First-principles data

Task: estimate the r2SCAN-D4//PBE0-D3(BJ) result for the gas-phase reaction AlCp3 + H2O → AlCp2(OH) + CpH (remark: not checked against measurements; the reactants first form a complex; the barrier from the reactants' complex may be much higher).
Answer: activation enthalpy at 298 K (one step, from separated reactants) -46.6 kJ/mol

Task: estimate the harmonic transition-state theory on RPBE//rev-vdW-DF2 result for the elementary step acac* + HCOOH* -> Hacac* + HCOO* on the Ni(111) surface (Hacac: acetylacetone (enol), acac: acetylacetonate).
Answer: log10 of the forward rate constant in s⁻¹ (200 °C, per site at unit coverages) 9.8, log10 of the forward rate constant in s⁻¹ (300 °C, per site at unit coverages) 10.2, log10 of the forward rate constant in s⁻¹ (400 °C, per site at unit coverages) 10.5 and log10 of the backward rate constant in s⁻¹ (300 °C, per site at unit coverages) 8.7

Q: What does rev-vdW-DF2 give for the reaction IrF* → Ir* + F* on Ir(111) precovered with 3.9 CO per nm² (1.03 nm² cell) (remark: this method puts whole depositions too far uphill)?
A: The reaction energy (each species adsorbed separately) is 1.39 eV.

Q: What does RPBE on rescaled r2SCAN geometries give for an unsupported 0.76-nm-thick nanosheet with (10-10) faces, made of WC (tungsten carbide) (#187) (asymmetric slab of 6 atomic layers, C-terminated top surface) (remark: not checked against measurements)?
A: The excess energy over the bulk crystal (0 K) is 0.602 eV/atom and the excess energy per nominal surface area (0 K) is 3.45 J/m².

Q: What does ωB97M-V/SMD//B3LYP-D4 give for Ge–Si bond cleavage in Ge(GeH3)2(OH)-SiH3 (a cluster model of SiGe) by HF2⁻ in aqueous solution (with 3 extra water molecules treated explicitly, 1 mol L⁻¹ etchant, direct pathway involving no adduct) (remark: this method missed its lab check; ωB97M-V's barriers for Ge and SiGe are far above those from measured etch rates)?
A: The Gibbs energy barrier at 25 °C (largest rise from the reactants or any minimum reached first) is 145.3 kJ/mol, the log10 of the Eyring rate per bond in s⁻¹ (25 °C, 1 mol/L of etchant) is -12.7 and the log10 of the second-order Eyring rate constant per bond in L mol⁻¹ s⁻¹ (25 °C, dilute limit) is -12.7.

Q: What does r2SCAN meta-GGA give for Mo-doped β-Ga2O3 (C2/m, 1.67% of Ga sites substituted, 6.3×10²⁰ cm⁻³) (periodically repeated neutral dopants, site with 6 O neighbors, r2SCAN lattice constants of the pristine host, no SOC) (remark: not checked against measurements)?
A: The dopant scattering potential for electrons (rms matrix element times cell volume, between states 0.56 Å⁻¹ apart and 0.92 eV from the band edge) is 31 eV Å³.

Q: What does HSE06 on r2SCAN geometries give for an In atom (bonded to 5 O at 2.11 to 2.30 Å) in InGaZnO4 in the amorphous state (undefected host, quenched structure no. 7) (remark: such values missed their lab check, which had only other elements; a learned potential made the glass)?
A: The quadrupole coupling C_Q of ¹¹⁵In is -144 MHz.

Task: estimate the r2SCAN meta-GGA result for a Zn atom (bonded to 4 O; 3.77 Å from the defect) at interstitial H (charge -1; as H on metal; nearest metals Zn at 1.6 Å, In at 1.9 Å, Zn at 2.4 Å, Zn at 2.7 Å and In at 2.8 Å) in amorphous oxide of In and Zn in the atomic ratio 1:1 (remark: such values missed their lab check; a learned potential made the glass; usually not the lowest form at this charge).
Answer: quadrupole coupling C_Q of ⁶⁷Zn 26.6 MHz and field-gradient asymmetry η 0.20

Task: estimate the HSE06 (partly with r2SCAN force constants) + T-matrix and Boltzmann transport result for Zr on Si's site in diamond cubic Si (Fd-3m) (neutral, Zr relaxed off the site, 1e20 defects/cm³) (remark: the same calculation in r2SCAN missed its lab check; from a small supercell, whose images affect the defect strongly).
Answer: mean phonon-defect scattering rate (1 THz) 0.41 ns⁻¹, mean phonon-defect scattering rate (1.5 THz) 2.8 ns⁻¹, mean phonon-defect scattering rate (2 THz) 20 ns⁻¹, mean phonon-defect scattering rate (3 THz) 270 ns⁻¹, mean phonon-defect scattering rate (4 THz) 210 ns⁻¹ and mean phonon-defect scattering rate (6 THz) 150 ns⁻¹

Task: estimate the HSE06 (relaxed in HSE06) result for H_i defect in amorphous In-Zn oxide, cation ratio In:Zn = 1:5 (remark: a learned potential made the glass; not checked against measurements).
Answer: standard deviation over sites of the lowest single-hop barrier (charge +1, the proton moves to another O) 0.22 eV

Q: What does optB88-vdW//rev-vdW-DF2 give for the Rh(CH3C(O)CHC(CH2)O)(C2H4)2 adsorbate on the Rh(211) slab (remark: the same calculation in rev-vdW-DF2 missed its lab check)?
A: The formation energy (against Rh(s), CH4(g), H2O(g) and H2(g)) is 6.40 eV.

Task: estimate the ωB97M-V/SMD//B3LYP-D4 result for the aqueous cleavage of the Si-H bond of Si(SiH3)2(OH)-H (a cluster model of silicon) by HF2⁻ (3 further explicit waters, etchant at 1 mol/L, associative path) (remark: this method missed its lab check).
Answer: electronic energy of the reactant complex relative to the separated reactants -41.9 kJ/mol, electronic energy of the first transition state relative to the separated reactants (Si-F forms) -15.1 kJ/mol, electronic energy of the intermediate relative to the separated reactants (adduct) -27.9 kJ/mol, electronic energy of the second transition state relative to the separated reactants (Si-H breaks and H transfer) 0.6 kJ/mol and electronic energy of the product complex relative to the separated reactants -95.8 kJ/mol

Q: What does ωB97M-V/SMD//B3LYP-D4 give for the second intermediate in the aqueous cleavage of the Si-O bond of Si(OH)3-OSi(OH)3 (a cluster model of SiO2) by water (helped by NH4⁺) (3 further explicit waters, etchant at 1 mol/L, associative path; at this point: adduct)?
A: The Si-O Wiberg bond order (bond to the leaving group) is 0.63, the intrinsic atomic orbital charge on the central Si is 1.87 e and the intrinsic atomic orbital charge on the leaving O is -1.03 e.

Task: estimate the r2SCAN meta-GGA result for an In atom (neighbours O at 2.08, 2.13, 2.25 and 2.35 Å; nearest metal Zn at 3.19 Å; 2.1 Å from the defect) with the most spin in its sphere at an O vacancy (charge +1; the missing O was bonded to 3 In; nearest metals In at 2.1 Å, In at 2.2 Å, In at 2.6 Å, In at 3.3 Å and Zn at 3.5 Å) in amorphous indium gallium zinc oxide with an atomic ratio of In:Ga:Zn = 2:1:2 (remark: not checked against measurements; a learned potential made the glass; this method's Ga and In couplings were 30 to 70% too small in two measured radicals; the isotropic part lacks core polarization; this form is never the stable one in HSE06).
Answer: isotropic ¹¹⁵In hyperfine coupling 3024 MHz, principal ¹¹⁵In hyperfine value (smallest in size) 2940 MHz, principal ¹¹⁵In hyperfine value (middle in size) 2943 MHz and principal ¹¹⁵In hyperfine value (largest in size) 3188 MHz

Q: What does ωB97M-V//ωB97X-D3(BJ) give for the gas-phase ion-pair formation e⁻ + ZrCpF → ZrCp⁺ + F⁻ + e⁻ (remark: not checked against measurements)?
A: The thermochemical threshold energy at 0 K is 8.94 eV.

Q: What does HSE06 on r2SCAN geometries give for an Cu atom dissolved interstitially in amorphous Al2SiO5 (+1 charge state, Fermi level at the middle of the gap, averaged over supercells using the most stable site in each) (remark: not checked against measurements; a learned potential made the glass)?
A: The solution energy (against a free Cu atom) is -2.36 eV.

Task: estimate the ωB97M-V//ωB97X-D3(BJ) result for the gas-phase protolysis TiCpCl3 + HCOOH → Ti(HCOO)CpCl2 + HCl (remark: this method missed its lab check on activation energies).
Answer: activation enthalpy at 298 K (from separated reactants, singlet path) 24.9 kJ/mol

Q: What does LAK give for Ca2Pd3Ge (calcium palladium germanide) (#166) (remark: not checked against measurements)?
A: The Fermi surface area summed over both spins is 12.2 Å⁻², the mean Fermi velocity is 7.28 ×10⁵ m/s and the density of states at the Fermi level is 0.216 states/(eV atom).

Q: What does r2SCAN meta-GGA give for a Ga atom (bonded to 4 O; 3.47 Å from the defect) at an O vacancy (charge +2; the missing O was bonded to 2 Ga; nearest metals Ga at 2.4 Å, Ga at 2.7 Å, Ga at 3.0 Å, Ga at 3.3 Å and Ga at 3.5 Å) in Ga2O3 in the amorphous state (remark: not checked against measurements; a learned potential made the glass; without the cell's charged background, about 0.2 eV higher per unit of positive charge; with the core hole its sign may differ)?
A: The initial-state Ga 1s binding-energy shift (relative to its element's mean in the defect-free film) is -0.26 eV and the initial-state Ga 1s binding-energy shift (relative to the same atom without the defect) is 0.10 eV.

Q: What does r2SCAN-D4/SMD//B3LYP-D4 give for aqueous Si-O bond rupture in the Si(NH2)2(OH)-OSiH3 cluster model of Si oxynitride with HF and H3O⁺ as co-reactants (3 more waters included explicitly, 1 mol dm⁻³ etchant with its components already associated, proceeds associatively) (remark: this method missed its lab check)?
A: The Gibbs energy of the reactant complex relative to the separated reactants (25 °C) is -25.8 kJ/mol, the Gibbs energy of the first transition state relative to the separated reactants (Si-F forms and 2 H transfers, 25 °C) is -13.8 kJ/mol, the Gibbs energy of the first intermediate relative to the separated reactants (adduct, 25 °C) is -71.4 kJ/mol, the Gibbs energy of the second transition state relative to the separated reactants (2 H transfers, 25 °C) is -68.6 kJ/mol, the Gibbs energy of the second intermediate relative to the separated reactants (adduct, 25 °C) is -107.1 kJ/mol and the Gibbs energy of the third transition state relative to the separated reactants (Si-O forms, 25 °C) is -81.4 kJ/mol.

Q: What does r2SCAN with HSE06 band edges + a hydrogenic model with r2SCAN's band mass give for Si at an interstitial site in WO3 (tungsten oxide) (#14) (remark: a lower state may be missing; the host's gap is unsure)?
A: The transition level above valence band (+4/+3) is 2.90 eV, the transition level below conduction band (+4/+3) is 0.20 eV, the transition level above valence band (+3/+2) is 3.00 eV, the transition level below conduction band (+3/+2) is 0.11 eV, the transition level above valence band (+2/+1) is 3.05 eV and the transition level below conduction band (+2/+1) is 0.05 eV.

Q: What does r2SCAN meta-GGA give for a Ga atom (bonded to 4 O at 1.83 to 1.89 Å) in amorphous indium gallium zinc oxide with an atomic ratio of In:Ga:Zn = 10:1:1 (undefected host, quenched structure no. 3) (remark: such values missed their lab check; a learned potential made the glass; the sign means little, as η is near 1)?
A: The quadrupole coupling C_Q of ⁷¹Ga is 8.4 MHz and the field-gradient asymmetry η is 0.99.

Q: What does r2SCAN+rVV10 give for a shorted capacitor of polar (Pca21) Hf0.5Zr0.5O2 (001) between Mo(110) electrodes (8 cation planes thick, ordered alloy, bcc Mo strained to fit the film, abrupt single-domain model, polarization counted from cubic fluorite, with Ta in place of all the outermost cations and 1/2 O added for each outermost cation at its top interface, polarized toward the top interface) (remark: not checked against measurements)?
A: The out-of-plane polarization in the film's middle as a share of the bulk's is 96 %.

Task: estimate the vdW-DF2 result for AlCl3(ads) on clean Re(0001) (molecularly adsorbed at 0.95 per nm²) (remark: the same calculation in r2SCAN+rVV10 missed its lab check; counts from the monomer, though the vapour can be largely dimers).
Answer: adsorption energy (negative if bound) -1.40 eV

Task: estimate the r2SCAN meta-GGA result for Si-site Ge in TiSi2 (titanium silicide) (#70) (remark: not checked against measurements).
Answer: solution energy (against bulk Ge and bulk Si) 0.32 eV

Q: What does a collision-limit estimate on ωB97M(2)//PBE0-D3(BJ) give for the gas-phase reaction Cu(acac)(CO) → Cu(acac) + CO (acac: acetylacetonato) (remark: not checked against measurements)?
A: The log10 of an upper bound on the high-pressure rate constant in s⁻¹ (200 °C) is -1.4, the log10 of an upper bound on the high-pressure rate constant in s⁻¹ (300 °C) is 1.9 and the log10 of an upper bound on the high-pressure rate constant in s⁻¹ (400 °C) is 4.3.

Q: What does HSE06 hybrid DFT give for near-interface H interstitial in the m-HfO2(001)/a-SiO2 stack (host a-SiO2, depth from interface 1: 1.5 Å, bonded neighbors: 1 O at q = +1, 1 Hf and 1 Si at q = -1) (remark: one site in one model)?
A: The net spin moment (charge state -1) is 0.00 μB, the length of the H atom's shortest bond, to Si (charge state -1) is 1.53 Å and the intrinsic atomic orbital (IAO) charge of the H atom (charge state -1) is -0.23 e.

Q: What does rev-vdW-DF2 give for the reaction Mo(PhEt)* → Mo(cyclo[C(CHCH3)CHCHCHCHCH])* + H* on Mo(110) (PhEt: ethylbenzene) (remark: this method puts whole depositions too far uphill)?
A: The reaction energy (each species adsorbed separately) is -0.53 eV.

Q: What does RPBE//r2SCAN+rVV10 give for bare RuAl(110) following chlorine adsorption, 8.0 × 10¹⁴ cm⁻² Cl added (in-plane supercell area: 1.00 nm2) (remark: r2SCAN+rVV10 missed its lab check on level shifts; r2SCAN+rVV10's magnetism here may be an artefact)?
A: The work function is 4.71 eV and the change in work function from the unmodified surface is 0.13 eV.

Task: estimate the PBE0-D3(BJ) result for the gas-phase reaction RuCp(SiH3)(CO)2 → RuCp(CO)2 + SiH3 (remark: not checked against measurements).
Answer: bond dissociation enthalpy at 298 K 299.1 kJ/mol and reaction entropy at 298 K and 1 bar 172 J/(mol K)

Q: What does ωB97M-V//ωB97X-D3(BJ) give for the gas-phase dissociation GaMe2Et⁻ → GaMeEt + CH3⁻ (remark: not checked against measurements; the ion is at best metastable)?
A: The dissociation energy at 0 K is 2.99 eV.

Q: What does transition-state theory on PBE0-D3(BJ) give for the gas-phase reaction ZrBr4 + HF → ZrFBr3 + HBr (remark: not checked against measurements; the barrier from the reactants' complex may be much higher)?
A: The log10 of the rate per molecule in s⁻¹ under 100 Pa of the co-reactant (200 °C) is 3.1, the log10 of the rate per molecule in s⁻¹ under 100 Pa of the co-reactant (300 °C) is 3.2 and the log10 of the rate per molecule in s⁻¹ under 100 Pa of the co-reactant (400 °C) is 3.3.